TM predicts that Ti2TaSn [P42/mmc] (remark: doubtful: it includes the strain energy of another functional's geometry) has a formation enthalpy of -0.29 eV per atom.
GGA-PBEsol predicts that Rb3VTe4 [I-43m] has a formation enthalpy of -0.67 eV per atom.